[HSE06+D3(BJ)] O vacancy with added H near the interface of amorphous SiO2 on monolayer MoS2, 1.8 Å into the a-SiO2 from interface 1 (remark: one site in one model): total spin magnetisation in charge state -1 = 0.00 μ_B, H–Si bond length, the shortest bond of the H atom, in charge state -1 = 1.463 Å, intrinsic atomic orbital charge, H atom, q = -1 = -0.17 e, Hirshfeld spin moment of the Si atom carrying the most spin, charge state -1 = -0.19 μ_B
[DFT-HSE06] C vacancy with added 2 H near the interface of SiO2 on the polar faces of 4H-SiC, 4H-SiC(0001) Si-face/SiO2, interface no. 1, 3.8 Å on the semiconductor side (remark: one site in one model): total spin magnetisation in charge state +2 = 0.00 μ_B
[DFT-HSE06] extra O atom at an interstitial site near the amorphous Al2O3/amorphous In3GaZn2O8 interface, d = 2.4 Å from interface 1 (a-In3GaZn2O8 side), Ga_2O_1 neighbour shell at q = +2, Ga_2Zn_1 at q = -2 (remark: one site in one model; the defect moves or rebonds away from this site): total spin magnetisation in charge state +1 = 1 μ_B, O–Ga bond length, the shortest bond of the O atom, in charge state +1 = 1.770 Å, intrinsic atomic orbital charge, O atom, q = +1 = -0.88 e, Hirshfeld spin moment of the O atom carrying the most spin, charge state +1 = 0.49 μ_B
[DFT-HSE06] near-interface oxygen vacancy in a-La2O3/a-HfO2, distance to interface 2 = 0.4 Å, in a-HfO2, nearest neighbors 3 × Hf, 1 × La (remark: one site in one model): total spin magnetisation in charge state -2 = 0.00 μ_B, closest Hf–Hf distance across the vacancy at charge -2 = 3.27 Å